Simulation summary

Formula & Space group & Case & Method & γ$_{surf}$ [J/m^2] \\
\hline
Sr3LaTi4O12 & Im-3 & (301) surface & r²SCAN & 1.49 \\